* ordered AlP0.5Sb0.5 (space group P-4m2, tetragonal), neutral phosphorus vacancy, 32-atom cell: PBE (remark: doubtful) net magnetic moment of the simulation cell (spin only) 0.243 μB, maximum site-projected spin moment 0.008 μB
* Ge5Si (space group P3m1, trigonal), phosphorus on the silicon site, 1 in 4: revPBE (remark: doubtful) net magnetic moment of the simulation cell (spin only) 0.315 μB, maximum site-projected spin moment 0.065 μB
* TaLaN2O (space group Fmmm, orthorhombic), carbon on the nitrogen site (6-fold site), 6.25% C: PBE (remark: doubtful: the moment doesn't fit the electron count, so bands are partly filled on this k-mesh) net magnetic moment of the simulation cell (spin only) 0.778 μB, maximum site-projected spin moment 0.248 μB
* ordered MoS0.75Se1.25 (space group P3m1, trigonal), vanadium on the molybdenum site (site 2 of 4), 1 in 12: r2SCAN+D3(BJ) (remark: doubtful) net magnetic moment of the simulation cell (spin only) 0.224 μB, maximum site-projected spin moment 0.167 μB
* Al4GaAs3Sb2 (space group Cm, monoclinic), tin on the aluminum site (site 4 of 4), 1 in 12: LAK (remark: doubtful) net magnetic moment of the simulation cell (spin only) 0.331 μB, maximum site-projected spin moment 0.031 μB
* GaAlNP (space group R3m, rhombohedral), silicon on the phosphorus site, 1 in 7: PBE (remark: doubtful) net magnetic moment of the simulation cell (spin only) 0.240 μB, maximum site-projected spin moment 0.064 μB
* zinc blende gallium mononitride (space group F-43m, cubic), neutral nitrogen self-interstitial, 32-atom cell: LDA net magnetic moment of the simulation cell (spin only) 1 μB, maximum site-projected spin moment 0.153 μB
* Al2GaInY2N6 (space group P1, triclinic), titanium on the yttrium site (site 1 of 2), 16.7% Ti: PBE (remark: doubtful) net magnetic moment of the simulation cell (spin only) 0.481 μB, maximum site-projected spin moment 0.223 μB
* Th2N2BrCl (space group P21/m), Se substituting for Br, 1 in 4: r2SCAN net magnetic moment of the simulation cell (spin only) 1 μB, maximum site-projected spin moment 0.403 μB
* BaSr3F8 (space group C2/m), Sc substituting for Sr (site 1 of 2), 16.7% Sc: r2SCAN net magnetic moment of the simulation cell (spin only) 0.944 μB, maximum site-projected spin moment 0.561 μB
* beta-Mn2V2O7 (space group C2/m), neutral O vacancy (2-fold site), 33-atom cell: PBE (remark: not the ground state) net magnetic moment of the simulation cell (spin only) 32 μB, maximum site-projected spin moment 3.769 μB
* Bi2MnTe4 (space group R-3m, rhombohedral), chlorine on the tellurium site (next to 3 Mn), 1 in 16: LDA (remark: doubtful: the moment doesn't fit the electron count, so bands are partly filled on this k-mesh) net magnetic moment of the simulation cell (spin only) 19.51 μB, maximum site-projected spin moment 4.108 μB
* ordered Ga1.5Al0.5O3 (space group R3, rhombohedral), neutral aluminum vacancy, 40-atom cell: PBE net magnetic moment of the simulation cell (spin only) 2.999 μB, maximum site-projected spin moment 0.424 μB
* Bi3SbTe6, Pb substituting for Bi (site 1 of 3) in a sheet, 1 in 6: r2SCAN (remark: doubtful: the moment doesn't fit the electron count, so bands are partly filled on this k-mesh) net magnetic moment of the simulation cell (spin only) 0.778 μB, maximum site-projected spin moment 0.096 μB
* chromic anhydride (space group Ama2, orthorhombic), chlorine on the oxygen site (site 2 of 3), 1 in 24: r2SCAN net magnetic moment of the simulation cell (spin only) 1 μB, maximum site-projected spin moment 1.047 μB
* Cd2MgPAs (space group P3m1, trigonal), neutral cadmium vacancy (next to 3 As, 3 Cd and 1 P), 30-atom cell: PBE0 (remark: doubtful) net magnetic moment of the simulation cell (spin only) 0.500 μB, maximum site-projected spin moment 0.075 μB
* elemental silicon, substitutional aluminum, 1.85% Al: r2SCAN (remark: doubtful) net magnetic moment of the simulation cell (spin only) 0.239 μB, maximum site-projected spin moment 0.009 μB
* CdLiPO4 (space group C2, monoclinic), thallium on the cadmium site, under +1.6% of biaxial strain in the (110) plane, 1 in 5: PBEsol net magnetic moment of the simulation cell (spin only) 1 μB, maximum site-projected spin moment 0.328 μB
* ZnCd2S2Se (space group P3m1, trigonal), arsenic on the sulfur site (next to 3 Cd and 1 Zn), 12.5% As: PBE (remark: doubtful: the moment doesn't fit the electron count, so bands are partly filled on this k-mesh) net magnetic moment of the simulation cell (spin only) 0.778 μB, maximum site-projected spin moment 0.160 μB
* TiZr2HfO8 (space group I-4, tetragonal), neutral copper interstitial, 24-atom cell: PBEsol net magnetic moment of the simulation cell (spin only) 1 μB, maximum site-projected spin moment 0.409 μB
* KLaTi2O6 (space group P4/mmm), Hf substituting for La, 1 in 4: mBJ (remark: doubtful) net magnetic moment of the simulation cell (spin only) 1 μB
* kyawthuite (bismuth antimonate), lead on the bismuth site, 16.7% Pb: PBE net magnetic moment of the simulation cell (spin only) 1 μB, maximum site-projected spin moment 0.226 μB
* ordered Ga0.75Al0.25N (space group P-43m, cubic), neutral gallium vacancy, 32-atom cell: r2SCAN+D4 net magnetic moment of the simulation cell (spin only) 3 μB, maximum site-projected spin moment 0.473 μB
* zinc tungsten oxide (space group P2/c, monoclinic), neutral tungsten-on-zinc antisite defect, 24-atom cell: PBE (remark: doubtful: the moment doesn't fit the electron count, so bands are partly filled on this k-mesh) net magnetic moment of the simulation cell (spin only) 3.33 μB, maximum site-projected spin moment 1.500 μB
* CuCrO2 (space group C2/m), neutral O vacancy, 32-atom cell: rSCAN net magnetic moment of the simulation cell (spin only) 0.000 μB, maximum site-projected spin moment 2.891 μB
* 6H-zinc(II) sulfide, neutral zinc vacancy (site 3 of 3), 36-atom cell: PBEsol (remark: doubtful) net magnetic moment of the simulation cell (spin only) 0.125 μB, maximum site-projected spin moment 0.019 μB
* wurtzite magnesium telluride (space group P6_3mc, hexagonal), bismuth on the tellurium site, under -0.5% of biaxial strain in the (0001) plane, 1 in 18: SCAN net magnetic moment of the simulation cell (spin only) 1 μB, maximum site-projected spin moment 0.385 μB
* AlBN2 (space group R3m, rhombohedral), neutral nitrogen vacancy (site 1 of 4), 32-atom cell: PBE net magnetic moment of the simulation cell (spin only) 0.906 μB, maximum site-projected spin moment 0.038 μB
* SnHfS4 (space group P3m1, trigonal), phosphorus on the sulfur site (site 1 of 4), 1 in 16: PBE+D3(BJ) (remark: doubtful) net magnetic moment of the simulation cell (spin only) 0.225 μB, maximum site-projected spin moment 0.036 μB
* GeSi11 (space group P3m1, trigonal), arsenic on the germanium site, 1 in 4: PBE (remark: doubtful: the moment doesn't fit the electron count, so bands are partly filled on this k-mesh) net magnetic moment of the simulation cell (spin only) 0.665 μB, maximum site-projected spin moment 0.066 μB
* NaBeSb (space group P63/mmc), B substituting for Be, under -1.6% of biaxial strain in the (0001) plane, 1 in 8: PBEsol+D3 (remark: doubtful: the moment doesn't fit the electron count, so bands are partly filled on this k-mesh) net magnetic moment of the simulation cell (spin only) 0.778 μB, maximum site-projected spin moment 0.065 μB
* gallium(III) antimonide, neutral antimony-on-gallium antisite defect, 32-atom cell: PBEsol+D3(BJ) (remark: doubtful) net magnetic moment of the simulation cell (spin only) 0.476 μB, maximum site-projected spin moment 0.077 μB